Relaxed structures from a DFT study of interstitial H near the interface of pseudomorphic Si on Si0.75Ge0.25(001)

They can include metastable forms and reference structures, such as a clean host or a free molecule. Learned potentials proposed many of the starting structures, and made any amorphous part.

A periodic cell (Ge30HSi210, charge +1), relaxed in r2SCAN:
241
Lattice="12.287 0 0 0 12.287 0 0 0 32.6992" pbc="T T T"
Si 7.992 0.613 0.694
Si 11.675 1.88 0.698
Si 3.071 3.07 0.717
Si 6.747 4.335 0.696
Ge 10.444 5.535 0.719
Si 1.851 6.756 0.714
Si 5.525 8.008 0.712
Ge 9.21 9.228 0.719
Ge 0.638 10.415 0.697
Si 4.313 11.681 0.721
Ge 0.017 0.035 2.083
Si 3.697 1.235 2.075
Ge 7.382 2.474 2.078
Si 11.075 3.676 2.1
Si 2.434 4.905 2.056
Si 6.167 6.174 2.051
Si 9.845 7.385 2.113
Si 1.246 8.568 2.102
Si 4.907 9.837 2.082
Si 8.557 11.088 2.083
Si 5.525 1.821 3.445
Si 0.614 4.322 3.443
Ge 4.294 5.555 3.422
Si 7.99 6.78 3.421
Si 3.074 9.227 3.45
Si 6.738 10.456 3.445
Si 1.885 0.622 3.451
Si 9.252 3.065 3.459
Si 11.693 7.975 3.459
Ge 10.408 11.682 3.48
Si 6.15 0.009 4.812
Ge 1.227 2.464 4.841
Ge 4.92 3.666 4.848
Ge 8.617 4.929 4.825
Si 0.01 6.14 4.828
Si 3.651 7.393 4.814
Si 7.369 8.602 4.764
Si 11.08 9.806 4.801
Si 2.494 11.082 4.797
Si 9.816 1.262 4.865
Si 7.967 0.651 6.184
Si 11.648 1.847 6.231
Si 3.065 3.082 6.244
Si 6.775 4.296 6.223
Si 10.484 5.52 6.212
Si 1.846 6.749 6.186
Ge 5.537 7.962 6.166
Ge 9.226 9.17 6.164
Ge 0.632 10.467 6.183
Si 4.306 11.727 6.163
Si 1.227 8.581 7.533
Ge 4.934 9.88 7.549
Si 0.006 0.032 7.591
Si 3.696 1.241 7.57
Si 7.377 2.466 7.57
Si 11.066 3.689 7.588
Si 2.458 4.926 7.574
Si 6.143 6.112 7.574
Si 9.819 7.32 7.568
Ge 8.623 11.082 7.563
Si 1.856 0.637 8.928
Si 5.534 1.874 8.919
Si 9.217 3.062 8.935
Si 0.626 4.307 8.94
Si 4.308 5.498 8.927
Si 7.984 6.713 8.912
Ge 11.67 7.99 8.939
Ge 3.042 9.231 8.937
Si 6.779 10.453 8.938
Si 10.479 11.684 8.959
Ge 6.181 0.028 10.302
Si 9.83 1.224 10.293
Si 1.27 2.477 10.287
Si 4.918 3.681 10.309
Si 8.572 4.891 10.282
Si 0.032 6.134 10.312
Ge 3.7 7.339 10.334
Ge 7.388 8.584 10.301
Si 11.061 9.852 10.335
Si 2.408 11.089 10.3
Si 8.034 0.632 11.7
Ge 11.704 1.813 11.66
Si 3.08 3.083 11.675
Si 6.756 4.297 11.669
Ge 10.423 5.559 11.65
Si 1.833 6.736 11.707
Si 5.556 7.948 11.709
Si 9.228 9.242 11.69
Si 0.62 10.437 11.682
Ge 4.269 11.685 11.676
Si 3.655 1.25 13.05
Si 7.402 2.475 13.026
Si 9.793 7.403 13.044
Si 1.258 8.604 13.028
Ge 11.063 3.692 13.079
Si 2.478 4.91 13.053
Si 6.158 6.121 13.063
Ge 4.932 9.803 13.087
Si 8.613 11.067 13.053
Si 0.017 12.245 13.064
Si 1.854 0.571 14.406
Ge 5.543 1.839 14.409
Si 9.186 3.102 14.432
Si 0.659 4.295 14.411
Si 4.31 5.529 14.421
Si 7.986 6.765 14.423
Ge 11.666 8.021 14.399
Si 3.055 9.19 14.445
Si 6.801 10.452 14.445
Si 10.455 11.651 14.403
Ge 9.803 1.217 15.777
Ge 1.25 2.435 15.788
Si 4.944 3.709 15.787
Si 8.597 4.935 15.795
Ge 0.025 6.128 15.801
Si 3.7 7.364 15.793
Si 7.386 8.601 15.79
Si 11.052 9.856 15.808
Si 2.462 11.042 15.787
Si 6.151 12.264 15.806
Si 3.137 3.05 17.14
Si 5.54 7.993 17.144
Si 0.618 10.446 17.148
Si 4.303 11.656 17.144
Si 7.959 0.6 17.181
Si 11.67 1.809 17.156
Si 6.767 4.315 17.159
Si 10.433 5.529 17.162
Si 1.877 6.766 17.173
Si 9.218 9.218 17.155
Si 3.714 1.214 18.509
Si 7.37 2.465 18.513
Si 11.007 3.649 18.474
Si 2.538 4.907 18.47
Si 6.147 6.156 18.511
Si 9.821 7.374 18.516
Si 1.252 8.612 18.516
Si 4.924 9.827 18.508
Si 8.596 11.052 18.523
Si 0.004 12.274 18.521
Si 0.723 3.994 19.64
Si 11.652 8.074 19.844
Si 1.87 0.572 19.854
Si 5.54 1.841 19.875
Si 9.204 3.072 19.888
Si 4.322 5.528 19.889
Si 7.98 6.777 19.874
Si 3.087 9.219 19.871
Si 6.756 10.446 19.875
Si 10.435 11.694 19.868
H 0.349 5.226 20.575
Si 6.15 0.003 21.229
Si 9.822 1.236 21.233
Si 1.263 2.379 21.248
Si 4.931 3.683 21.229
Si 8.591 4.933 21.219
Si 3.697 7.383 21.222
Si 7.368 8.613 21.234
Si 11.045 9.88 21.245
Si 2.476 11.046 21.235
Si 12.188 6.468 21.462
Si 7.985 0.621 22.588
Si 11.664 1.852 22.58
Si 3.087 3.087 22.581
Si 6.763 4.309 22.589
Si 10.382 5.547 22.641
Si 1.893 6.816 22.647
Si 5.531 7.997 22.589
Si 9.206 9.235 22.59
Si 0.619 10.468 22.586
Si 4.308 11.686 22.585
Si 0.003 0.019 23.944
Si 3.69 1.241 23.939
Si 7.377 2.466 23.938
Si 11.069 3.695 23.946
Si 2.453 4.918 23.946
Si 6.143 6.154 23.938
Si 4.919 9.845 23.94
Si 8.601 11.074 23.947
Si 9.807 7.412 23.974
Si 1.232 8.654 23.977
Si 1.847 0.634 25.293
Si 5.532 1.856 25.29
Si 9.217 3.08 25.291
Si 0.615 4.316 25.302
Si 4.303 5.54 25.29
Si 7.97 6.772 25.311
Si 11.671 8.005 25.307
Si 3.086 9.247 25.311
Si 6.758 10.457 25.295
Si 10.446 11.687 25.295
Si 6.143 0.014 26.644
Si 9.834 1.242 26.649
Si 1.232 2.472 26.649
Si 4.917 3.696 26.642
Si 8.601 4.922 26.645
Si 3.687 7.385 26.641
Si 0 6.159 26.652
Si 7.368 8.619 26.654
Si 11.059 9.85 26.654
Si 2.462 11.086 26.654
Si 7.985 0.627 27.994
Si 11.677 1.859 28
Si 3.078 3.087 27.997
Si 6.757 4.308 27.995
Si 10.442 5.537 27.997
Si 1.847 6.774 27.996
Si 5.527 7.996 27.995
Si 9.215 9.231 28
Si 0.62 10.461 27.998
Si 4.304 11.693 28.003
Si 0.008 0.015 29.348
Si 7.369 2.466 29.349
Si 2.463 4.931 29.345
Si 6.139 6.151 29.344
Si 9.827 7.381 29.343
Si 1.235 8.617 29.346
Si 4.917 9.84 29.342
Si 8.601 11.075 29.349
Si 3.69 1.248 29.354
Si 11.061 3.699 29.355
Si 1.849 0.627 30.702
Si 5.53 1.856 30.71
Si 9.212 3.078 30.698
Si 0.625 4.316 30.697
Si 4.3 5.541 30.704
Si 7.979 6.769 30.69
Si 11.674 7.993 30.684
Si 3.084 9.222 30.697
Si 6.756 10.456 30.695
Si 10.45 11.691 30.693
Si 8.578 4.922 32.034
Si 0.023 6.165 32.041
Si 7.347 8.605 32.038
Si 11.059 9.836 32.017
Si 2.498 11.073 32.038
Si 6.146 0.007 32.055
Si 9.836 1.24 32.056
Si 1.235 2.472 32.051
Si 4.907 3.699 32.061
Si 3.688 7.383 32.062

A periodic cell (Ge30HSi210, charge +1), relaxed in r2SCAN:
241
Lattice="12.287 0 0 0 12.287 0 0 0 32.6992" pbc="T T T"
Si 7.991 0.6 0.697
Si 11.674 1.867 0.702
Si 3.069 3.056 0.72
Si 6.746 4.322 0.699
Ge 10.443 5.522 0.723
Si 1.85 6.742 0.718
Si 5.524 7.994 0.715
Ge 9.209 9.215 0.722
Ge 0.637 10.401 0.7
Si 4.312 11.668 0.724
Ge 0.018 0.022 2.086
Si 3.698 1.223 2.078
Ge 7.382 2.462 2.08
Si 11.075 3.664 2.103
Si 2.434 4.892 2.059
Si 6.167 6.161 2.054
Si 9.846 7.373 2.117
Si 1.247 8.556 2.106
Si 4.908 9.825 2.086
Si 8.557 11.076 2.085
Si 5.526 1.81 3.448
Si 0.614 4.311 3.446
Ge 4.294 5.544 3.426
Si 7.99 6.77 3.424
Si 6.739 10.446 3.448
Si 1.886 0.612 3.454
Si 9.253 3.055 3.462
Si 11.693 7.965 3.462
Si 3.074 9.217 3.453
Ge 10.409 11.672 3.483
Si 6.151 0 4.816
Ge 1.229 2.454 4.843
Ge 8.619 4.92 4.828
Si 0.012 6.131 4.832
Si 3.653 7.384 4.817
Si 7.371 8.594 4.767
Si 11.082 9.798 4.804
Si 2.496 11.073 4.801
Si 9.818 1.253 4.868
Ge 4.922 3.657 4.851
Si 7.969 0.644 6.187
Si 11.65 1.84 6.233
Si 3.067 3.074 6.247
Si 6.777 4.29 6.226
Si 10.486 5.513 6.215
Si 1.847 6.742 6.19
Ge 5.539 7.955 6.169
Ge 9.228 9.163 6.167
Ge 0.633 10.46 6.187
Si 4.308 11.72 6.166
Si 1.23 8.575 7.537
Si 0.008 0.025 7.595
Si 3.699 1.234 7.573
Si 7.38 2.461 7.573
Si 11.07 3.682 7.59
Si 2.462 4.919 7.577
Si 6.148 6.107 7.576
Si 9.823 7.314 7.57
Ge 4.937 9.874 7.553
Ge 8.627 11.076 7.566
Si 1.859 0.633 8.932
Si 5.537 1.87 8.922
Si 9.222 3.056 8.937
Si 0.629 4.302 8.943
Si 4.313 5.494 8.928
Si 7.99 6.708 8.915
Ge 11.673 7.985 8.944
Ge 3.045 9.226 8.941
Si 6.783 10.45 8.941
Si 10.481 11.681 8.965
Ge 6.187 0.026 10.305
Si 9.832 1.222 10.3
Si 1.274 2.473 10.29
Si 4.925 3.68 10.31
Si 8.58 4.886 10.282
Si 0.038 6.13 10.314
Ge 3.705 7.334 10.336
Ge 7.396 8.581 10.303
Si 11.065 9.85 10.34
Si 2.412 11.086 10.304
Si 8.036 0.631 11.709
Ge 11.707 1.811 11.666
Si 3.085 3.086 11.674
Si 6.767 4.29 11.668
Ge 10.43 5.555 11.653
Si 1.839 6.732 11.71
Si 5.564 7.943 11.708
Si 9.233 9.242 11.697
Si 0.623 10.438 11.687
Ge 4.274 11.687 11.677
Si 3.664 1.258 13.047
Si 7.403 2.474 13.038
Si 9.799 7.4 13.045
Si 1.265 8.602 13.028
Ge 11.068 3.69 13.087
Si 2.48 4.908 13.06
Si 6.175 6.114 13.057
Ge 4.945 9.802 13.081
Si 8.62 11.069 13.063
Si 0.021 12.245 13.073
Si 1.861 0.596 14.4
Ge 5.54 1.846 14.424
Si 9.191 3.096 14.439
Si 0.662 4.293 14.425
Si 4.331 5.513 14.408
Si 7.995 6.759 14.426
Ge 11.674 8.016 14.398
Si 3.067 9.191 14.435
Si 6.806 10.452 14.45
Si 10.459 11.66 14.42
Ge 9.819 1.228 15.803
Ge 1.251 2.438 15.813
Si 4.929 3.71 15.813
Si 8.6 4.928 15.799
Ge 0.017 6.131 15.813
Si 3.741 7.358 15.761
Si 7.399 8.599 15.79
Si 11.057 9.848 15.806
Si 2.498 11.066 15.757
Si 6.159 12.266 15.81
Si 1.934 6.712 17.129
Si 5.556 7.986 17.147
Si 0.632 10.515 17.101
Si 7.964 0.602 17.187
Si 11.673 1.838 17.197
Si 3.114 3.077 17.183
Si 6.769 4.306 17.164
Si 10.432 5.499 17.182
Si 9.223 9.222 17.166
Si 4.313 11.67 17.152
Si 1.555 8.711 18.29
Si 0.016 0.002 18.542
Si 3.708 1.223 18.521
Si 7.369 2.457 18.524
Si 11.047 3.671 18.543
Si 2.474 4.902 18.548
Si 6.127 6.136 18.515
Si 9.747 7.338 18.504
Si 4.965 9.838 18.502
Si 8.604 11.053 18.529
H 0.306 8.27 19.175
Si 1.861 0.621 19.877
Si 5.537 1.837 19.885
Si 9.206 3.057 19.889
Si 0.61 4.287 19.875
Si 4.308 5.517 19.891
Si 7.939 6.738 19.899
Si 3.159 9.242 19.907
Si 6.777 10.443 19.889
Si 10.444 11.668 19.873
Si 11.366 7.875 20.11
Si 9.828 1.217 21.24
Si 1.232 2.453 21.239
Si 4.917 3.674 21.242
Si 8.588 4.896 21.242
Si 3.69 7.356 21.239
Si 7.357 8.594 21.246
Si 2.461 11.07 21.238
Si 6.147 12.282 21.238
Si 12.284 6.075 21.297
Si 11.018 9.867 21.296
Si 7.986 0.603 22.595
Si 11.673 1.833 22.587
Si 3.072 3.067 22.591
Si 6.753 4.287 22.6
Si 10.415 5.497 22.624
Si 1.847 6.761 22.603
Si 5.521 7.98 22.603
Si 9.179 9.207 22.629
Si 0.625 10.434 22.599
Si 4.304 11.67 22.595
Si 3.684 1.225 23.945
Si 7.371 2.444 23.948
Si 2.458 4.907 23.946
Si 6.141 6.133 23.948
Si 4.91 9.826 23.949
Si 0 12.282 23.944
Si 11.053 3.659 23.962
Si 9.824 7.36 23.96
Si 1.227 8.595 23.956
Si 8.586 11.06 23.967
Si 1.842 0.61 25.296
Si 5.527 1.834 25.297
Si 9.208 3.054 25.308
Si 0.613 4.295 25.298
Si 4.299 5.522 25.298
Si 7.98 6.746 25.306
Si 11.669 7.979 25.304
Si 3.071 9.212 25.302
Si 6.746 10.437 25.309
Si 10.445 11.665 25.301
Si 1.229 2.453 26.649
Si 4.914 3.677 26.646
Si 3.685 7.366 26.647
Si 2.456 11.056 26.65
Si 9.829 1.217 26.659
Si 8.597 4.901 26.653
Si 12.285 6.135 26.652
Si 7.37 8.592 26.653
Si 11.058 9.824 26.653
Si 6.135 12.282 26.655
Si 7.981 0.604 28.003
Si 11.675 1.84 28.003
Si 3.074 3.066 27.999
Si 6.752 4.289 28.002
Si 10.44 5.518 28
Si 1.844 6.754 27.998
Si 5.527 7.976 27.997
Si 9.214 9.21 28.002
Si 0.616 10.439 27.999
Si 4.295 11.668 28.005
Si 2.46 4.912 29.348
Si 6.136 6.133 29.349
Si 9.825 7.362 29.346
Si 1.233 8.598 29.349
Si 4.917 9.82 29.344
Si 0.006 12.283 29.35
Si 3.685 1.227 29.356
Si 7.367 2.447 29.354
Si 11.059 3.681 29.358
Si 8.6 11.053 29.355
Si 1.845 0.61 30.705
Si 5.526 1.838 30.712
Si 9.21 3.062 30.702
Si 0.623 4.299 30.701
Si 4.296 5.525 30.708
Si 7.977 6.752 30.693
Si 11.672 7.976 30.688
Si 3.082 9.205 30.7
Si 6.753 10.438 30.699
Si 10.449 11.675 30.696
Si 8.577 4.907 32.038
Si 0.022 6.149 32.044
Si 7.346 8.588 32.042
Si 11.058 9.821 32.021
Si 2.498 11.057 32.04
Si 9.835 1.224 32.059
Si 1.233 2.456 32.054
Si 4.905 3.682 32.063
Si 3.686 7.367 32.066
Si 6.145 12.278 32.058

A periodic cell (Ge30HSi210, net moment 1 μB), relaxed in r2SCAN:
241
Lattice="12.287 0 0 0 12.287 0 0 0 32.6992" pbc="T T T"
Si 7.985 0.604 0.691
Si 11.666 1.871 0.697
Si 3.062 3.06 0.715
Si 6.739 4.326 0.694
Ge 10.436 5.526 0.717
Si 1.842 6.746 0.713
Si 5.516 7.997 0.711
Ge 9.202 9.219 0.716
Ge 0.63 10.405 0.695
Si 4.305 11.671 0.718
Si 6.161 6.164 2.05
Ge 0.012 0.026 2.08
Si 3.692 1.226 2.073
Ge 7.377 2.466 2.075
Si 11.069 3.668 2.098
Si 2.428 4.896 2.055
Si 9.84 7.377 2.112
Si 1.241 8.56 2.101
Si 4.901 9.829 2.081
Si 8.551 11.08 2.08
Si 1.881 0.615 3.449
Si 5.52 1.814 3.443
Si 0.608 4.314 3.442
Ge 4.288 5.547 3.422
Si 7.985 6.773 3.42
Si 3.068 9.22 3.449
Si 6.733 10.449 3.444
Si 9.247 3.058 3.458
Si 11.688 7.968 3.458
Ge 10.403 11.675 3.478
Si 6.147 0.004 4.812
Ge 1.225 2.457 4.839
Ge 4.917 3.66 4.848
Ge 8.614 4.924 4.824
Si 0.007 6.135 4.828
Si 3.649 7.387 4.814
Si 7.367 8.597 4.763
Si 11.077 9.801 4.8
Si 2.491 11.076 4.798
Si 9.813 1.256 4.864
Si 7.965 0.647 6.183
Si 11.647 1.842 6.229
Si 3.063 3.077 6.244
Si 6.773 4.293 6.223
Si 10.482 5.516 6.212
Si 1.843 6.745 6.187
Ge 5.535 7.959 6.166
Ge 9.224 9.166 6.164
Ge 0.628 10.462 6.185
Si 4.304 11.722 6.163
Si 1.226 8.578 7.535
Si 0.005 0.028 7.593
Si 3.695 1.237 7.571
Si 7.378 2.463 7.57
Si 11.068 3.684 7.586
Si 2.459 4.922 7.574
Si 6.146 6.112 7.573
Si 9.821 7.317 7.568
Ge 4.933 9.877 7.551
Ge 8.624 11.079 7.564
Si 1.856 0.636 8.93
Si 5.535 1.873 8.919
Si 9.221 3.058 8.932
Si 0.626 4.305 8.94
Si 4.311 5.499 8.923
Si 7.988 6.712 8.913
Ge 11.67 7.988 8.943
Ge 3.041 9.229 8.94
Si 6.781 10.453 8.94
Si 10.478 11.683 8.964
Ge 6.184 0.029 10.304
Si 9.83 1.225 10.298
Si 1.272 2.476 10.289
Si 4.925 3.686 10.305
Si 8.582 4.888 10.277
Si 0.036 6.132 10.314
Ge 3.704 7.337 10.336
Ge 7.394 8.584 10.303
Si 11.063 9.853 10.34
Si 2.409 11.089 10.303
Si 8.034 0.634 11.708
Ge 11.705 1.816 11.666
Si 3.086 3.094 11.668
Si 6.77 4.293 11.661
Ge 10.428 5.559 11.655
Si 1.837 6.737 11.71
Si 5.563 7.947 11.707
Si 9.232 9.245 11.698
Si 0.621 10.441 11.687
Ge 4.272 11.69 11.677
Si 3.664 1.268 13.039
Si 7.402 2.478 13.036
Si 6.18 6.114 13.049
Si 9.8 7.405 13.05
Si 1.264 8.606 13.029
Ge 11.068 3.695 13.089
Si 2.482 4.912 13.057
Ge 4.94 9.805 13.082
Si 8.62 11.072 13.065
Si 0.021 12.25 13.072
Si 1.866 0.604 14.391
Ge 5.538 1.851 14.422
Si 9.189 3.102 14.44
Si 0.662 4.302 14.426
Si 4.338 5.519 14.397
Si 7.994 6.763 14.427
Ge 11.675 8.021 14.405
Si 3.064 9.195 14.439
Si 10.461 11.661 14.422
Si 6.803 10.453 14.451
Ge 9.819 1.232 15.802
Ge 1.249 2.443 15.808
Si 4.925 3.716 15.809
Si 8.597 4.933 15.802
Ge 0.02 6.135 15.821
Si 3.738 7.354 15.754
Si 7.396 8.601 15.794
Si 11.06 9.854 15.815
Si 2.49 11.075 15.753
Si 6.155 12.27 15.81
Si 1.941 6.73 17.123
Si 5.546 7.991 17.145
Si 0.646 10.514 17.097
Si 7.963 0.603 17.186
Si 11.672 1.844 17.197
Si 3.109 3.085 17.181
Si 6.76 4.313 17.163
Si 10.425 5.512 17.183
Si 9.225 9.219 17.166
Si 4.308 11.672 17.15
Si 1.582 8.724 18.265
Si 0.015 0 18.534
Si 3.703 1.228 18.515
Si 7.364 2.462 18.52
Si 11.04 3.679 18.538
Si 2.457 4.911 18.539
Si 6.108 6.14 18.515
Si 9.736 7.341 18.517
Si 4.967 9.845 18.505
Si 8.614 11.057 18.527
H 0.307 8.289 19.186
Si 1.856 0.623 19.873
Si 5.53 1.843 19.88
Si 9.198 3.062 19.887
Si 0.598 4.301 19.875
Si 4.286 5.525 19.884
Si 7.928 6.742 19.886
Si 3.162 9.25 19.883
Si 6.785 10.45 19.881
Si 10.45 11.67 19.874
Si 11.328 7.873 20.126
Si 9.821 1.22 21.234
Si 1.221 2.458 21.229
Si 4.906 3.683 21.235
Si 8.581 4.905 21.235
Si 3.674 7.37 21.229
Si 7.356 8.599 21.239
Si 2.454 11.066 21.228
Si 6.143 12.285 21.231
Si 12.254 6.084 21.295
Si 10.998 9.86 21.295
Si 7.977 0.608 22.591
Si 11.663 1.838 22.583
Si 3.06 3.074 22.583
Si 6.744 4.294 22.591
Si 10.407 5.496 22.621
Si 1.83 6.765 22.586
Si 5.512 7.987 22.589
Si 9.169 9.221 22.626
Si 0.61 10.438 22.583
Si 4.295 11.675 22.583
Si 3.674 1.229 23.935
Si 7.361 2.45 23.942
Si 2.444 4.916 23.934
Si 6.131 6.142 23.938
Si 9.812 7.365 23.949
Si 1.214 8.6 23.942
Si 4.899 9.831 23.939
Si 12.275 12.282 23.935
Si 11.035 3.659 23.962
Si 8.566 11.065 23.969
Si 1.83 0.614 25.286
Si 5.515 1.839 25.29
Si 9.195 3.053 25.308
Si 0.601 4.299 25.289
Si 4.287 5.528 25.287
Si 7.971 6.753 25.297
Si 11.657 7.983 25.294
Si 3.058 9.217 25.289
Si 6.728 10.446 25.308
Si 10.431 11.67 25.294
Si 1.219 2.458 26.641
Si 4.903 3.684 26.637
Si 8.586 4.907 26.646
Si 12.275 6.141 26.643
Si 3.674 7.372 26.637
Si 7.359 8.598 26.645
Si 11.046 9.828 26.643
Si 2.445 11.061 26.64
Si 6.12 0.001 26.653
Si 9.816 1.218 26.656
Si 7.969 0.606 27.999
Si 11.665 1.845 27.995
Si 3.064 3.072 27.991
Si 6.742 4.294 27.994
Si 10.431 5.523 27.992
Si 1.834 6.759 27.989
Si 5.516 7.981 27.989
Si 9.203 9.215 27.994
Si 0.605 10.444 27.99
Si 4.281 11.675 28.001
Si 12.284 0.001 29.342
Si 7.358 2.452 29.348
Si 2.452 4.918 29.34
Si 6.126 6.138 29.342
Si 9.816 7.367 29.339
Si 1.224 8.603 29.341
Si 4.907 9.825 29.337
Si 3.674 1.233 29.351
Si 11.05 3.686 29.351
Si 8.589 11.056 29.35
Si 1.835 0.615 30.7
Si 5.517 1.842 30.706
Si 9.202 3.067 30.696
Si 0.615 4.304 30.694
Si 4.288 5.529 30.702
Si 7.968 6.757 30.687
Si 11.664 7.981 30.681
Si 3.073 9.209 30.693
Si 6.744 10.441 30.694
Si 10.44 11.679 30.689
Si 1.225 2.461 32.049
Si 8.57 4.911 32.031
Si 0.014 6.154 32.038
Si 7.337 8.592 32.037
Si 11.05 9.825 32.014
Si 2.49 11.062 32.034
Si 9.828 1.229 32.052
Si 4.897 3.687 32.058
Si 3.678 7.371 32.06
Si 6.138 12.283 32.052
